{"formula": "gaseous AlMe(iPr)", "case": "name: isopropyl(methyl)aluminium", "xc": "binary-encounter-Bethe (BEB) theory on G0W0 levels//ωB97X-D3(BJ)", "remark": "not checked against measurements", "electron-impact ionization rate coefficient (Maxwellian electrons, kT = 2 eV) [m³/s]": 9.1e-16, "electron-impact ionization rate coefficient (Maxwellian electrons, kT = 3 eV) [m³/s]": 5.3e-15, "electron-impact ionization rate coefficient (Maxwellian electrons, kT = 5 eV) [m³/s]": 2.8e-14, "electron-impact ionization rate coefficient (Maxwellian electrons, kT = 10 eV) [m³/s]": 1.3e-13}
{"formula": "gaseous Zn(OAc)2", "case": "name: bis(acetato)zinc", "xc": "binary-encounter-Bethe (BEB) theory on G0W0 levels//ωB97X-D3(BJ)", "remark": "not checked against measurements", "electron-impact ionization rate coefficient (Maxwellian electrons, kT = 2 eV) [m³/s]": 1.9e-16, "electron-impact ionization rate coefficient (Maxwellian electrons, kT = 3 eV) [m³/s]": 2e-15, "electron-impact ionization rate coefficient (Maxwellian electrons, kT = 5 eV) [m³/s]": 1.6e-14, "electron-impact ionization rate coefficient (Maxwellian electrons, kT = 10 eV) [m³/s]": 9.7e-14}
{"formula": "gaseous RuEt", "case": "name: ethylruthenium", "xc": "binary-encounter-Bethe (BEB) theory on Hartree-Fock orbitals with an ωB97M-V threshold", "remark": "not checked against measurements; a species has a lower, rearranged form", "electron-impact ionization rate coefficient (Maxwellian electrons, kT = 2 eV) [m³/s]": 1.1e-15, "electron-impact ionization rate coefficient (Maxwellian electrons, kT = 3 eV) [m³/s]": 5.7e-15, "electron-impact ionization rate coefficient (Maxwellian electrons, kT = 5 eV) [m³/s]": 2.6e-14, "electron-impact ionization rate coefficient (Maxwellian electrons, kT = 10 eV) [m³/s]": 1.1e-13}
{"formula": "gaseous NiF(dmamp)", "case": "name: (1-dimethylamino-2-methyl-2-propoxo)fluoronickel", "xc": "binary-encounter-Bethe (BEB) theory on Hartree-Fock orbitals with an ωB97M-V threshold", "remark": "not checked against measurements; its ionization threshold is unsure", "electron-impact ionization rate coefficient (Maxwellian electrons, kT = 2 eV) [m³/s]": 2.4e-16, "electron-impact ionization rate coefficient (Maxwellian electrons, kT = 3 eV) [m³/s]": 2.3e-15}
{"formula": "gaseous BiF3", "case": "name: bismuth trifluoride", "xc": "binary-encounter-Bethe (BEB) theory on G0W0 levels//ωB97X-D3(BJ)", "remark": "not checked against measurements", "electron-impact ionization rate coefficient (Maxwellian electrons, kT = 2 eV) [m³/s]": 3.8e-17, "electron-impact ionization rate coefficient (Maxwellian electrons, kT = 3 eV) [m³/s]": 5.4e-16, "electron-impact ionization rate coefficient (Maxwellian electrons, kT = 5 eV) [m³/s]": 5.3e-15, "electron-impact ionization rate coefficient (Maxwellian electrons, kT = 10 eV) [m³/s]": 3.7e-14}
{"formula": "gaseous HfF(NH2)", "case": "name: amidofluorohafnium", "xc": "binary-encounter-Bethe (BEB) theory on G0W0 levels//ωB97X-D3(BJ)", "remark": "not checked against measurements; the spin-orbit correction may lower a closed shell slightly too much", "electron-impact ionization rate coefficient (Maxwellian electrons, kT = 2 eV) [m³/s]": 1.4e-15, "electron-impact ionization rate coefficient (Maxwellian electrons, kT = 3 eV) [m³/s]": 6.2e-15, "electron-impact ionization rate coefficient (Maxwellian electrons, kT = 5 eV) [m³/s]": 2.5e-14, "electron-impact ionization rate coefficient (Maxwellian electrons, kT = 10 eV) [m³/s]": 8.8e-14}
{"formula": "gaseous SnMeBr2", "case": "name: dibromo(methyl)tin", "xc": "binary-encounter-Bethe (BEB) theory on G0W0 levels//ωB97X-D3(BJ)", "remark": "not checked against measurements", "electron-impact ionization rate coefficient (Maxwellian electrons, kT = 2 eV) [m³/s]": 6.6e-16, "electron-impact ionization rate coefficient (Maxwellian electrons, kT = 3 eV) [m³/s]": 5e-15, "electron-impact ionization rate coefficient (Maxwellian electrons, kT = 5 eV) [m³/s]": 3e-14, "electron-impact ionization rate coefficient (Maxwellian electrons, kT = 10 eV) [m³/s]": 1.4e-13}
{"formula": "gaseous Pt(CO)3(NH3)", "case": "name: amminetricarbonylplatinum", "xc": "binary-encounter-Bethe (BEB) theory on G0W0 levels//ωB97X-D3(BJ)", "remark": "not checked against measurements", "electron-impact ionization rate coefficient (Maxwellian electrons, kT = 2 eV) [m³/s]": 8.8e-16, "electron-impact ionization rate coefficient (Maxwellian electrons, kT = 3 eV) [m³/s]": 5.5e-15, "electron-impact ionization rate coefficient (Maxwellian electrons, kT = 5 eV) [m³/s]": 2.9e-14, "electron-impact ionization rate coefficient (Maxwellian electrons, kT = 10 eV) [m³/s]": 1.4e-13}
{"formula": "gaseous Al(O2CH)", "case": "name: (formato)aluminium", "xc": "binary-encounter-Bethe (BEB) theory on G0W0 levels//ωB97X-D3(BJ)", "remark": "not checked against measurements", "electron-impact ionization rate coefficient (Maxwellian electrons, kT = 2 eV) [m³/s]": 4.3e-16, "electron-impact ionization rate coefficient (Maxwellian electrons, kT = 3 eV) [m³/s]": 2.6e-15, "electron-impact ionization rate coefficient (Maxwellian electrons, kT = 5 eV) [m³/s]": 1.4e-14, "electron-impact ionization rate coefficient (Maxwellian electrons, kT = 10 eV) [m³/s]": 6.2e-14}
{"formula": "gaseous WSCl", "case": "name: chlorosulfidotungsten", "xc": "binary-encounter-Bethe (BEB) theory on G0W0 levels//ωB97X-D3(BJ)", "remark": "not checked against measurements", "electron-impact ionization rate coefficient (Maxwellian electrons, kT = 2 eV) [m³/s]": 5.6e-16, "electron-impact ionization rate coefficient (Maxwellian electrons, kT = 3 eV) [m³/s]": 4.2e-15, "electron-impact ionization rate coefficient (Maxwellian electrons, kT = 5 eV) [m³/s]": 2.4e-14, "electron-impact ionization rate coefficient (Maxwellian electrons, kT = 10 eV) [m³/s]": 1.1e-13}
{"formula": "gaseous OsO2F2", "case": "name: difluorodioxoosmium", "xc": "binary-encounter-Bethe (BEB) theory on G0W0 levels//ωB97X-D3(BJ)", "remark": "not checked against measurements", "electron-impact ionization rate coefficient (Maxwellian electrons, kT = 2 eV) [m³/s]": 7.2e-17, "electron-impact ionization rate coefficient (Maxwellian electrons, kT = 3 eV) [m³/s]": 8e-16, "electron-impact ionization rate coefficient (Maxwellian electrons, kT = 5 eV) [m³/s]": 7.1e-15, "electron-impact ionization rate coefficient (Maxwellian electrons, kT = 10 eV) [m³/s]": 4.8e-14}
{"formula": "gaseous ZrCpBr3", "case": "name: tribromo(cyclopentadienyl)zirconium", "xc": "binary-encounter-Bethe (BEB) theory on G0W0 levels//ωB97X-D3(BJ)", "remark": "not checked against measurements", "electron-impact ionization rate coefficient (Maxwellian electrons, kT = 2 eV) [m³/s]": 9.9e-16, "electron-impact ionization rate coefficient (Maxwellian electrons, kT = 3 eV) [m³/s]": 7.9e-15, "electron-impact ionization rate coefficient (Maxwellian electrons, kT = 5 eV) [m³/s]": 4.8e-14, "electron-impact ionization rate coefficient (Maxwellian electrons, kT = 10 eV) [m³/s]": 2.3e-13}
{"formula": "gaseous Pt(PMe3)", "case": "name: (trimethylphosphine)platinum", "xc": "binary-encounter-Bethe (BEB) theory on G0W0 levels//ωB97X-D3(BJ)", "remark": "not checked against measurements", "electron-impact ionization rate coefficient (Maxwellian electrons, kT = 2 eV) [m³/s]": 2.4e-15, "electron-impact ionization rate coefficient (Maxwellian electrons, kT = 3 eV) [m³/s]": 1.2e-14, "electron-impact ionization rate coefficient (Maxwellian electrons, kT = 5 eV) [m³/s]": 5.4e-14, "electron-impact ionization rate coefficient (Maxwellian electrons, kT = 10 eV) [m³/s]": 2.1e-13}
{"formula": "gaseous VCl3(OtBu)", "case": "name: (tert-butoxo)trichlorovanadium", "xc": "binary-encounter-Bethe (BEB) theory on Hartree-Fock orbitals with an ωB97M-V threshold", "remark": "not checked against measurements; its ionization threshold is unsure", "electron-impact ionization rate coefficient (Maxwellian electrons, kT = 2 eV) [m³/s]": 2.9e-16, "electron-impact ionization rate coefficient (Maxwellian electrons, kT = 3 eV) [m³/s]": 2.9e-15, "electron-impact ionization rate coefficient (Maxwellian electrons, kT = 5 eV) [m³/s]": 2.3e-14, "electron-impact ionization rate coefficient (Maxwellian electrons, kT = 10 eV) [m³/s]": 1.4e-13}
{"formula": "gaseous Te(NH2)(NEtMe)", "case": "name: amido(ethylmethylamido)tellurium", "xc": "binary-encounter-Bethe (BEB) theory on G0W0 levels//ωB97X-D3(BJ)", "remark": "not checked against measurements", "electron-impact ionization rate coefficient (Maxwellian electrons, kT = 2 eV) [m³/s]": 1.1e-15, "electron-impact ionization rate coefficient (Maxwellian electrons, kT = 3 eV) [m³/s]": 6.8e-15, "electron-impact ionization rate coefficient (Maxwellian electrons, kT = 5 eV) [m³/s]": 3.5e-14, "electron-impact ionization rate coefficient (Maxwellian electrons, kT = 10 eV) [m³/s]": 1.6e-13}
{"formula": "gaseous AlF3(NCMe)", "case": "name: (acetonitrile)trifluoroaluminium", "xc": "binary-encounter-Bethe (BEB) theory on Hartree-Fock orbitals with an ωB97M-V threshold", "remark": "not checked against measurements; its ionization threshold is unsure", "electron-impact ionization rate coefficient (Maxwellian electrons, kT = 2 eV) [m³/s]": 2.8e-17, "electron-impact ionization rate coefficient (Maxwellian electrons, kT = 3 eV) [m³/s]": 4.7e-16, "electron-impact ionization rate coefficient (Maxwellian electrons, kT = 5 eV) [m³/s]": 5.5e-15}
{"formula": "gaseous ZrF2(NMe2)2", "case": "name: bis(dimethylamido)difluorozirconium", "xc": "binary-encounter-Bethe (BEB) theory on G0W0 levels//ωB97X-D3(BJ)", "remark": "not checked against measurements", "electron-impact ionization rate coefficient (Maxwellian electrons, kT = 2 eV) [m³/s]": 5.8e-16, "electron-impact ionization rate coefficient (Maxwellian electrons, kT = 3 eV) [m³/s]": 4.3e-15, "electron-impact ionization rate coefficient (Maxwellian electrons, kT = 5 eV) [m³/s]": 2.8e-14, "electron-impact ionization rate coefficient (Maxwellian electrons, kT = 10 eV) [m³/s]": 1.5e-13}